PBEsol+D3(BJ) predicts that C6HF2N3O6 (space group No. 5) (at p = 1.5 GPa) (remark: doubtful) has a m_e* of 4.73 mₑ.
r²SCAN gives SnGe5SeTe5 (space group No. 8) (-1.5% uniaxial strain parallel to [001]) a m_e* of 0.23 mₑ.
r2SCAN+rVV10 predicts that LuCoGaO4 (space group Cm) (at 12 GPa) has a m_e* of 0.42 mₑ.
r2SCAN+D3(BJ) predicts that trigonal Se (space group No. 152) (applied [11-20]–[0001] shear of +3%) (remark: doubtful: it relaxed to a cell whose proportions differ from the given one's by over 8%) has a m_e* of 0.22 mₑ.
r2SCAN+D3(BJ) gives W2S3Se (space group No. 8) (-1.2% isotropic strain within the (100) plane) (remark: doubtful) a m_e* of 0.51 mₑ.
r²SCAN predicts that In2AlGaSe6 (space group P1) (+1.5% uniaxial strain along [001]) has a m_e* of 0.19 mₑ.
HLE16 gives Ge4H8N2S2 (space group C2/c) a m_e* of 0.71 mₑ.
GGA-PBEsol predicts that LaYAl2O6 (space group No. 44) (at p = 6 GPa) has a m_e* of 0.75 mₑ.
r²SCAN gives Ga2AlB2N5 (space group Imm2) (+1.8% shear strain between [010] and [001]) (remark: doubtful: two programs disagree under PBEsol) a m_e* of 0.44 mₑ.
r²SCAN predicts that Sr2SH2 (space group No. 164) has a m_e* of 0.61 mₑ.
HSE gives Zn2HgSe3 (space group P1) a m_e* of 0.14 mₑ.
GLLB-SC predicts that Zr3GeO8 (space group No. 121) (remark: doubtful) has a m_e* of 1.43 mₑ.
GGA-PBEsol gives K3Mg2F7 (space group I4/mmm) (-2% biaxial strain in the (001) plane) a m_e* of 0.57 mₑ.
HSE06+D3(BJ) gives H5AsCl2 (space group No. 44) a m_e* of 0.45 mₑ.
r2SCAN+D3(BJ) predicts that HfSn2SSe5 (space group No. 156) (-1.5% uniaxial strain parallel to [1-100]) has a m_e* of 0.41 mₑ.
r2SCAN+rVV10 gives hexagonal MoTe2 (+0.75% isotropic strain within the (11-20) plane) (remark: doubtful) a m_e* of 0.53 mₑ.
GLLB-SC gives RbAlP (space group No. 12) (+0.8% uniaxial strain parallel to [010]) a m_e* of 0.53 mₑ.
HISS predicts that rhombohedral BiFeO3 (space group R3c) (+2% biaxial strain in the (11-20) plane) has a m_e* of 1.91 mₑ.
TASK predicts that CsClF6 (space group No. 166) (remark: doubtful) has a m_e* of 3.95 mₑ.
rev-vdW-DF2 gives PSeF3 (space group No. 31) (at p = 8 GPa) a m_e* of 0.60 mₑ.
r²SCAN predicts that Rb4F3Br (space group No. 47) has a m_e* of 0.47 mₑ.
GGA-PBEsol predicts that chalcopyrite CuAlS2 (-0.5% isotropic strain within the (001) plane) has a m_e* of 0.21 mₑ. Measurements on unstrained CuAlS2 (I-42d) find an electron mass of 0.12 m_e (single crystal, exciton reflectivity analysis).
r2SCAN+D3(BJ)-ATM gives C18H12N4 (space group No. 2) (at p = 0.5 GPa) a m_e* of 1.20 mₑ.
LDA gives PF3 (space group No. 173) (at p = 3 GPa) a m_e* of 1.74 mₑ.
r2SCAN+D3(BJ) predicts that Ga5Al3Se7S (space group No. 156) (at p = 1 GPa) has a m_e* of 0.60 mₑ.
rVV10 gives C8H12S4 (space group P-1) (at 3 GPa) a m_e* of 1.65 mₑ.
r²SCAN predicts that AgSbS2 (space group No. 62) (under biaxial strain of +1% in the (010) plane, other dimensions fixed) has a m_e* of 0.37 mₑ.
optB88-vdW predicts that K2BaIrO4 (space group No. 119) has a m_e* of 2.52 mₑ.
rVV10 predicts that RbPaF6 (space group No. 67) (at p = 5 GPa) (remark: doubtful) has a m_e* of 6.99 mₑ.
r²SCAN gives Ge2ZrSnO6 (space group No. 123) a m_e* of 0.31 mₑ.
r2SCAN+D3(BJ) gives C18H4Br4N4S4 (space group No. 2) (remark: doubtful) a m_e* of 1.34 mₑ.
GGA-PBEsol predicts that ZnN6 (space group No. 5) (+0.8% isotropic strain within the (010) plane) (remark: doubtful) has a m_e* of 1.30 mₑ.